Simulation summary

compound & case & theory & remark & result \\
\hline
amorphous InGaZnO4 generated with a cooling rate of 270 K/ps & Ga atom (with a share of the trapped electrons; neighbours O at 1.84, 1.96 and 1.99 Å; nearest metal Ga at 2.46 Å; 3.64 Å from the defect) at interstitial H (charge -1; as a hydroxyl; nearest metals Zn at 2.6 Å, In at 2.6 Å, In at 2.7 Å, Ga at 3.0 Å and In at 3.4 Å) & r2SCAN & not checked against measurements; a learned potential made the glass; metals trap two of the electrons, and in HSE06 such forms are almost never as stable as charge +1; without the cell's charged background, about 0.2 eV higher per unit of positive charge; with the core hole its sign may differ & initial-state contribution to the Ga 1s binding energy shift from the average over Ga atoms in the defect-free film 0.45 eV; initial-state gallium 1s core-electron binding energy minus that of the same atom without the defect 0.31 eV \\
reaction CF3C(O)2CHC(CF3)O* → hfac* + O* on Ir(211) & hfac: hexafluoroacetylacetonate & harmonic transition-state theory on optB88-vdW//rev-vdW-DF2 & the same calculation in rev-vdW-DF2 missed its lab check on barriers & log10 of the forward rate constant in s⁻¹ at 200 °C 3.9; log10 of the forward rate constant in s⁻¹ at 300 °C 5.6; log10 of the forward rate constant in s⁻¹ at 400 °C 6.7; log10 of the reverse reaction rate per site in s⁻¹ at unit coverages and 300 °C -4.6 \\
amorphous HfO2 surface bearing 6.7 OH groups per nm² & dimethylbis(methylcyclopentadienyl)hafnium adsorbed on a full inhibitor layer of aniline (bound by aniline + OH* → C6H6N* + H2O; 4.2 per nm²), simulation cell cross-section 1.19 nm² & transition-state theory on optB88-vdW//r²SCAN+rVV10 & not checked against measurements; crowded by its periodic images; one patch of a glass that a learned potential made; with estimated vibrations & molecular desorption activation energy from the local Arrhenius slope at 250 °C 0.85 eV; log10 of the rate coefficient for molecular desorption in s⁻¹ at 150 °C 8.2; log10 of the rate coefficient for molecular desorption in s⁻¹ at 250 °C 10.2; log10 of the rate coefficient for molecular desorption in s⁻¹ at 350 °C 11.5 \\
non-crystalline In–Ga–Zn oxide with [In]:[Ga]:[Zn] = 2:1:1 & In atom (bonded to 5 O; 3.97 Å from the defect) at an O vacancy holding two H (charge +2; as one H on metal and a hydroxyl; the missing O was bonded to 2 Ga and 1 Zn; nearest metals Ga at 1.8 Å, Ga at 1.9 Å, Zn at 2.1 Å, Ga at 2.5 Å and Ga at 3.7 Å) & r2SCAN & not checked against measurements; a learned potential made the glass; without the cell's charged background, about 0.2 eV higher per unit of positive charge; with the core hole its sign may differ & initial-state contribution to the In 1s binding energy shift from the average over In atoms in the defect-free film -0.05 eV; initial-state indium 1s core-electron binding energy minus that of the same atom without the defect 0.18 eV \\